Compound; System; Functional; Remark; Shortest bond length Ru-Ru [Å]; Longest bond length Ru-Ru [Å]; Bond length Ru-O (to the adsorbate) [Å]; Bond length Ru-Ru (to the adsorbate) [Å]
bare Ru(0001); "surface Ru atom (bonded to 9 Ru, and to O and Ru of the adsorbate; 0.1 Å above the adsorbate-free surface's top heavy atom; one of 2 alike) beside reacted RuO4 (split into O2Ru (on Ru) and 2 × O (on Ru)), coverage 0.99 per nm²"; r²SCAN+rVV10; other products may be lower; 2.60; 2.86; 2.02; 2.50